DFT results

Compound, Space group, System, Method, Remark, Result
the gas-phase reaction HfCl4 + B(OH)(OSiH3)2 → Hf(OB(OSiH3)2)Cl3 + HCl, -, second reactant: a molecular model of boron's hydroxyl; surface modeled: silica, PW6B95-D3(BJ)//ωB97X-D3(BJ), "not checked against measurements; the saddle lies below the separated products; another of the model's groups binds in the highest saddle, which may lie too low", 298 K activation enthalpy for the singlet channel measured from the separated-reactant asymptote 1.0 kJ mol⁻¹
InAs, F-43m, "Mg on In's site at the antiphase boundary on (110), after sliding sideways from the ideal structure, charge -1", r2SCAN, -, "Bader charge of Mg at the site nearest the fault plane 1.55 e; distance between magnesium and its closest atom, for Mg on the site nearest the fault plane 2.579 Å; Bader charge of Mg far from the fault 1.59 e; Mg nearest-neighbour distance far from the fault plane 2.599 Å"
bare (0001) face of ruthenium, -, "reaction [C3H8N]* + Hf(NMe2)4 → NMe2* + [C3H8N]Hf(NMe2)3* (Hf(NMe2)4 = tetrakis(dimethylamido)hafnium) at a full inhibitor layer of trimethylamine (bound by NMe3 → C3H8N* + ½ H2; 3.2 per nm²), supercell area 1.57 nm², p_gas = 10 Pa", transition-state theory on optB88-vdW//r2SCAN+rVV10, "not checked against measurements; from a constrained structure, not a true saddle; the product can fall back, so it assumes a further step that takes 1 s; the true top may be higher; with estimated vibrations", "log10 of the net turnover frequency in s⁻¹ at 150 °C, neglecting competing reactions -23.9; log10 of the net turnover frequency in s⁻¹ at 250 °C, neglecting competing reactions -23.2; log10 of the net turnover frequency in s⁻¹ at 350 °C, neglecting competing reactions -22.7"
wurtzite CdS, "P6_3mc, no. 186", arsenic on the cadmium site, r2SCAN+rVV10 with HSE06 band edges, a charge may not be stable; an unsure finite-size correction, triple donor level (3+/2+) above E_v 0.08 eV; triple donor level (3+/2+) below E_c 2.15 eV
MoC, P-6m2, "H trapped at a vacancy of Mo, H next to 1 C, including the vacancy's formation, H taken from H2 gas, removed Mo referred to the pure element", RPBE on rescaled r2SCAN geometries, not checked against measurements, energy of solution ΔE_sol (ZPE not included) 5.37 eV; energy of solution corrected for zero-point vibrations using r2SCAN frequencies 5.49 eV
gaseous Al2(C6H11O)2Cl4 in the saturated vapor over solid Al2(C6H11O)2Cl4 (C6H11O has SMILES [O-]C1CCCCC1), -, 1 formula unit per primitive cell of the P-1 molecular crystal, r2SCAN+rVV10//rev-vdW-DF2, the same calculation in rev-vdW-DF2 missed its lab check on differences between like compounds; melting and decomposition are ignored, gas-phase mole fraction at the 1 Torr saturation temperature 1
w-Al0.750Y0.250N with a 180° domain wall on (11-20), -, "armchair polarity-inversion boundary, single sample of random alloy occupancy over 240 sites", r2SCAN+rVV10, -, "⟨d(Al)⟩ in the domain interior 1.926 Å; ⟨d(Y)⟩ in the domain interior 2.230 Å; l_av(Al), domain wall 1.921 Å; l_av(Y), domain wall 2.248 Å"
Au3Cd, "Pm-3m, no. 221", -, r2SCAN+SOC, not checked against measurements, "square of the Drude plasma energy, (ħω_p)² 69.2 eV²"
formation of the RuCl2⁺/Cl⁻ ion pair in electron collisions with free RuCl3 molecules, -, -, B2GP-PLYP-D3(BJ)//ωB97X-D3(BJ), not checked against measurements, thermochemical threshold at 0 K 8.55 eV
CH3NH2(a) → CH2NH2(a) + H(a) step on the C49-TiSi2(021) slab terminated by Si (bulk cell with a < c < b), -, -, harmonic transition-state theory on RPBE//rev-vdW-DF2, -, "log10 of the forward rate constant in s⁻¹ at 200 °C -3.4; log10 of the forward rate constant in s⁻¹ at 300 °C -0.8; log10 of the forward rate constant in s⁻¹ at 400 °C 1.0; log10 of the site-normalized backward rate constant in s⁻¹ at unit coverages, 300 °C -1.2; reactive sticking coefficient at 300 °C (log10) -13.4"
gaseous Fe(CO)3(NH3), -, name: amminetricarbonyliron, ωB97M-V without VV10//ωB97X-D3(BJ), -, dipole moment 6.76 D
otherwise hydrogen-covered silicon (110) surface, -, "reaction PCl3(g) → PCl2* + Cl* (dissociative adsorption) at two bonded surface atoms (bare Si and bare Si), 1.25 nm² slab cell", HSE06-D3(BJ)//r2SCAN+rVV10, not checked against measurements, E_ads before reaction (negative = bound) -0.84 eV; energy change on going from the separated reactants to the product -3.25 eV
gaseous Zr(OEt)2, -, name: diethoxozirconium, ωB97M-V//ωB97X-D3(BJ), not checked against measurements; a ground state's spin is unsure; spin-contaminated, vertical ionization potential 5.86 eV; AIE 5.67 eV; electron affinity (vertical) 0.25 eV; adiabatic electron affinity 0.63 eV
low-density a-InGaZnO4 (ρ = 4.75 g/cm³), -, "Zn atom (bonded to 4 O; to 5 O without the defect; 2.53 Å from the defect) at interstitial H (charge -1; as a hydroxyl; nearest metals In at 2.5 Å, Zn at 2.5 Å, In at 2.8 Å, Ga at 2.9 Å and In at 3.0 Å)", r2SCAN, "not checked against measurements; a learned potential made the glass; metals trap two of the electrons, and in HSE06 such forms are almost never as stable as charge +1; without the cell's charged background, about 0.2 eV higher per unit of positive charge; with the core hole its sign may differ", "Zn 1s binding energy shift in the initial-state approximation, relative to the Zn mean in the pristine film 0.24 eV; initial-state Zn 1s core-level binding energy shift relative to the same atom in the defect-free structure -0.05 eV"
porous organosilicate glass (SiCOH) with two methyl groups to three Si (modelled as Si27C18O45H54), -, "reaction Si-CH3 + HCl → Si-Cl + CH4 of one molecule with one Si-CH3 bond, at one 1.83 Å bond picked as typical, with the attacked Si bonded to 3 O and 1 C, and the leaving C to 3 H and 1 Si at angles of 110°, 110° and 112° to the bond, in the product", r2SCAN+rVV10, the glass is a bond-switching model, q_Bader(attacked Si) 3.20 e; net Bader charge on the reacting molecule's Cl -0.76 e
tetragonal (P42/nmc) HfO2 with uncompensated vacancies on 1.56% of the O sites, -, "stress-free, Hf32O63 cell", LDA, the same calculation in r2SCAN+rVV10 missed its lab check, relative energy with respect to the ferroelectric Pca2_1 phase 65.8 meV per formula unit